Simulation summary

- Rb + Rb system (two neutral atoms in free space), lowest electronic state found, relative to the separated-atom limit: scalar-relativistic CCSD(T) (remark: not checked against measurements) V(r = 0.3 Å) 8716.0 eV, V(r = 0.35 Å) 5884.3 eV, V(r = 0.4 Å) 4078.4 eV, V(r = 0.45 Å) 2951.1 eV, V(r = 0.5 Å) 2205.0 eV, V(r = 0.6 Å) 1185.9 eV
- isolated system of one neutral technetium atom and one neutral silver atom, lowest electronic state found, relative to the separated-atom limit: scalar-relativistic r²SCAN (remark: not checked against measurements; r2SCAN's free Tc atom has a configuration that isn't the lowest in CCSD(T)) V(r = 1.1 Å) 129.6 eV, V(r = 1.2 Å) 83.37 eV, V(r = 1.3 Å) 54.27 eV, V(r = 1.4 Å) 35.52 eV, V(r = 1.5 Å) 23.22 eV, V(r = 1.6 Å) 14.90 eV
- K + K system (two neutral atoms in free space), lowest electronic state found, relative to the separated-atom limit: scalar-relativistic PBE0 (remark: not checked against measurements) V(r = 3 Å) -0.044 eV, V(r = 3.25 Å) -0.272 eV
- isolated system of one neutral tantalum atom and one neutral tungsten atom, lowest electronic state found, relative to the separated-atom limit: scalar-relativistic r²SCAN (remark: not checked against measurements; lacks spin-orbit coupling, which matters here) V(r = 1.8 Å) -1.095 eV, V(r = 2 Å) -3.464 eV
- isolated system of one neutral silicon atom and one neutral chromium atom, lowest electronic state found, relative to the separated-atom limit: scalar-relativistic MP2 (remark: not checked against measurements) V(r = 1.1 Å) 39.12 eV, V(r = 1.2 Å) 25.31 eV, V(r = 1.3 Å) 16.32 eV, V(r = 1.4 Å) 10.51 eV, V(r = 1.5 Å) 6.669 eV, V(r = 1.6 Å) 2.841 eV
- isolated system of one neutral boron atom and one neutral tantalum atom, lowest electronic state found, relative to the separated-atom limit: scalar-relativistic CCSD(T) (remark: not checked against measurements) V(r = 0.15 Å) 10708.5 eV, V(r = 0.2 Å) 5892.2 eV, V(r = 0.25 Å) 3574.8 eV, V(r = 0.35 Å) 1580.6 eV, V(r = 0.4 Å) 1098.8 eV, V(r = 0.45 Å) 781.4 eV
- isolated system of one neutral zirconium atom and one neutral thallium atom, lowest electronic state found, relative to the separated-atom limit: scalar-relativistic Hartree-Fock (remark: not checked against measurements; lacks spin-orbit coupling, which matters here) V(r = 1.8 Å) 14.07 eV, V(r = 2 Å) 6.545 eV, V(r = 2.2 Å) 2.636 eV, V(r = 2.4 Å) 0.727 eV, V(r = 2.6 Å) -0.106 eV
- isolated system of one neutral gallium atom and one neutral tungsten atom, lowest electronic state found, relative to the separated-atom limit: scalar-relativistic MP2 (remark: not checked against measurements; lacks spin-orbit coupling, which matters here) V(r = 1 Å) 168.3 eV, V(r = 1.1 Å) 105.9 eV, V(r = 1.2 Å) 67.35 eV, V(r = 1.3 Å) 42.98 eV, V(r = 1.4 Å) 27.44 eV, V(r = 1.5 Å) 17.28 eV
- an isolated pair of neutral Co and Ag atoms, lowest electronic state found, relative to the separate atoms: scalar-relativistic CCSD(T) (remark: not checked against measurements) V(r = 0.3 Å) 8086.5 eV, V(r = 0.35 Å) 5435.1 eV, V(r = 0.4 Å) 3776.6 eV, V(r = 0.45 Å) 2713.7 eV, V(r = 0.5 Å) 1992.6 eV, V(r = 0.6 Å) 1047.1 eV
- an isolated pair of neutral C and Ge atoms, lowest electronic state found, relative to the separate atoms: scalar-relativistic MP2 (remark: not checked against measurements) V(r = 0.125 Å) 9194.4 eV, V(r = 0.15 Å) 6629.6 eV, V(r = 0.2 Å) 3759.8 eV, V(r = 0.25 Å) 2345.5 eV, V(r = 0.3 Å) 1580.0 eV, V(r = 0.35 Å) 1115.4 eV
- isolated system of one neutral titanium atom and one neutral xenon atom, lowest electronic state found, relative to the separated-atom limit: scalar-relativistic MP2 (remark: not checked against measurements; less sure, as one determinant describes the pair poorly) V(r = 2 Å) 5.417 eV
- isolated system of one neutral fluorine atom and one neutral tellurium atom, lowest electronic state found, relative to the separated-atom limit: scalar-relativistic Hartree-Fock (remark: not checked against measurements) V(r = 0.5 Å) 931.0 eV, V(r = 0.6 Å) 527.2 eV, V(r = 0.7 Å) 318.5 eV, V(r = 0.8 Å) 201.9 eV, V(r = 0.9 Å) 128.5 eV, V(r = 1 Å) 77.84 eV
- isolated system of one neutral boron atom and one neutral krypton atom, lowest electronic state found, relative to the separated-atom limit: scalar-relativistic PBE0 (remark: not checked against measurements) V(r = 0.9 Å) 68.40 eV, V(r = 1 Å) 44.54 eV, V(r = 1.1 Å) 28.94 eV, V(r = 1.2 Å) 18.88 eV, V(r = 1.3 Å) 12.43 eV, V(r = 1.4 Å) 8.312 eV
- isolated system of one neutral strontium atom and one neutral niobium atom, lowest electronic state found, relative to the separated-atom limit: scalar-relativistic LDA (remark: not checked against measurements) V(r = 1.3 Å) 54.27 eV, V(r = 1.4 Å) 35.19 eV, V(r = 1.5 Å) 22.42 eV, V(r = 1.6 Å) 13.97 eV, V(r = 1.8 Å) 4.807 eV, V(r = 2 Å) 1.120 eV
- an isolated pair of neutral Ga and Xe atoms, lowest electronic state found, relative to the separate atoms: scalar-relativistic Hartree-Fock (remark: not checked against measurements) V(r = 0.3 Å) 9972.0 eV, V(r = 0.35 Å) 6741.5 eV, V(r = 0.4 Å) 4748.0 eV, V(r = 0.45 Å) 3339.1 eV, V(r = 0.5 Å) 2405.1 eV, V(r = 0.6 Å) 1351.4 eV
- isolated system of one neutral tellurium atom and one neutral osmium atom, lowest electronic state found, relative to the separated-atom limit: scalar-relativistic ωB97M-V (remark: not checked against measurements) V(r = 0.4 Å) 8516.1 eV, V(r = 0.45 Å) 5911.9 eV, V(r = 0.5 Å) 4243.8 eV, V(r = 0.6 Å) 2346.2 eV, V(r = 0.7 Å) 1349.5 eV, V(r = 0.8 Å) 799.2 eV
- isolated system of one neutral fluorine atom and one neutral potassium atom, lowest electronic state found, relative to the separated-atom limit: scalar-relativistic ωB97M-V (remark: not checked against measurements) V(r = 0.4 Å) 813.7 eV, V(r = 0.45 Å) 615.5 eV, V(r = 0.5 Å) 465.8 eV, V(r = 0.6 Å) 258.4 eV, V(r = 0.7 Å) 144.8 eV, V(r = 0.8 Å) 83.80 eV
- an isolated pair of neutral Sb and Ba atoms, lowest electronic state found, relative to the separate atoms: scalar-relativistic Hartree-Fock (remark: not checked against measurements) V(r = 1.4 Å) 78.73 eV, V(r = 1.5 Å) 56.28 eV, V(r = 1.6 Å) 40.14 eV, V(r = 1.8 Å) 20.48 eV, V(r = 2 Å) 10.59 eV, V(r = 2.2 Å) 5.327 eV
- isolated system of one neutral hydrogen atom and one neutral iodine atom, lowest electronic state found, relative to the separated-atom limit: scalar-relativistic LDA (remark: not checked against measurements) V(r = 0.25 Å) 698.5 eV, V(r = 0.3 Å) 469.4 eV, V(r = 0.35 Å) 324.4 eV, V(r = 0.4 Å) 230.6 eV, V(r = 0.45 Å) 168.6 eV, V(r = 0.5 Å) 126.2 eV
- Fe + Fe system (two neutral atoms in free space), lowest electronic state found, relative to the separated-atom limit: scalar-relativistic Hartree-Fock (remark: not checked against measurements) V(r = 2 Å) 2.909 eV
- isolated system of one neutral nickel atom and one neutral rubidium atom, lowest electronic state found, relative to the separated-atom limit: scalar-relativistic PBE0 (remark: not checked against measurements) V(r = 2 Å) 0.628 eV, V(r = 2.2 Å) -0.267 eV, V(r = 2.4 Å) -0.876 eV
- isolated system of one neutral manganese atom and one neutral hafnium atom, lowest electronic state found, relative to the separated-atom limit: scalar-relativistic r²SCAN (remark: not checked against measurements; lacks spin-orbit coupling, which matters here) V(r = 1.6 Å) 2.457 eV, V(r = 1.8 Å) -0.464 eV, V(r = 2 Å) -1.130 eV
- isolated system of one neutral nickel atom and one neutral palladium atom, lowest electronic state found, relative to the separated-atom limit: scalar-relativistic Hartree-Fock (remark: not checked against measurements) V(r = 0.3 Å) 8180.1 eV, V(r = 0.35 Å) 5495.7 eV, V(r = 0.4 Å) 3810.6 eV, V(r = 0.45 Å) 2734.2 eV, V(r = 0.5 Å) 2006.2 eV, V(r = 0.6 Å) 1046.6 eV
- an isolated pair of neutral Na and Sr atoms, lowest electronic state found, relative to the separate atoms: scalar-relativistic LDA (remark: not checked against measurements) V(r = 1.8 Å) 5.757 eV, V(r = 2 Å) 3.453 eV, V(r = 2.2 Å) 2.220 eV, V(r = 2.4 Å) 1.394 eV, V(r = 2.6 Å) 0.733 eV, V(r = 2.8 Å) 0.278 eV
- isolated system of one neutral sodium atom and one neutral aluminum atom, lowest electronic state found, relative to the separated-atom limit: scalar-relativistic r²SCAN (remark: not checked against measurements) V(r = 0.35 Å) 962.9 eV, V(r = 0.4 Å) 690.3 eV, V(r = 0.45 Å) 514.4 eV, V(r = 0.5 Å) 398.1 eV, V(r = 0.6 Å) 261.1 eV, V(r = 0.7 Å) 157.7 eV
- isolated system of one neutral carbon atom and one neutral rhodium atom, lowest electronic state found, relative to the separated-atom limit: scalar-relativistic Hartree-Fock (remark: not checked against measurements) V(r = 1 Å) 27.72 eV, V(r = 1.1 Å) 13.92 eV, V(r = 1.2 Å) 6.305 eV, V(r = 1.3 Å) 2.258 eV, V(r = 1.4 Å) 0.333 eV
- isolated system of one neutral magnesium atom and one neutral tellurium atom, lowest electronic state found, relative to the separated-atom limit: scalar-relativistic ωB97M-V (remark: not checked against measurements) V(r = 0.2 Å) 11005.9 eV, V(r = 0.25 Å) 6787.8 eV, V(r = 0.3 Å) 4516.7 eV, V(r = 0.35 Å) 3151.1 eV, V(r = 0.45 Å) 1613.2 eV, V(r = 0.5 Å) 1193.3 eV
- isolated system of one neutral fluorine atom and one neutral zinc atom, lowest electronic state found, relative to the separated-atom limit: scalar-relativistic PBE0 (remark: not checked against measurements) V(r = 1 Å) 35.27 eV, V(r = 1.1 Å) 19.00 eV, V(r = 1.2 Å) 9.215 eV, V(r = 1.3 Å) 3.463 eV, V(r = 1.4 Å) 0.175 eV, V(r = 1.5 Å) -1.624 eV
- isolated system of one neutral helium atom and one neutral silver atom, lowest electronic state found, relative to the separated-atom limit: scalar-relativistic LDA (remark: not checked against measurements) V(r = 0.07 Å) 10979.1 eV, V(r = 0.1 Å) 6373.1 eV, V(r = 0.125 Å) 4395.0 eV, V(r = 0.15 Å) 3188.1 eV, V(r = 0.2 Å) 1879.6 eV, V(r = 0.25 Å) 1220.9 eV
- isolated system of one neutral boron atom and one neutral sulfur atom, lowest electronic state found, relative to the separated-atom limit: scalar-relativistic Hartree-Fock (remark: not checked against measurements) V(r = 0.7 Å) 93.72 eV, V(r = 0.8 Å) 60.83 eV, V(r = 0.9 Å) 37.51 eV, V(r = 1 Å) 21.14 eV, V(r = 1.1 Å) 10.29 eV, V(r = 1.2 Å) 3.476 eV
- isolated system of one neutral argon atom and one neutral potassium atom, lowest electronic state found, relative to the separated-atom limit: scalar-relativistic PBE0 (remark: not checked against measurements) V(r = 1 Å) 95.50 eV, V(r = 1.1 Å) 67.00 eV, V(r = 1.2 Å) 49.19 eV, V(r = 1.3 Å) 36.99 eV, V(r = 1.4 Å) 27.23 eV, V(r = 1.5 Å) 19.99 eV
- an isolated pair of neutral Sr and Sn atoms, lowest electronic state found, relative to the separate atoms: scalar-relativistic MP2 (remark: not checked against measurements) V(r = 2.6 Å) -0.122 eV, V(r = 2.8 Å) -0.793 eV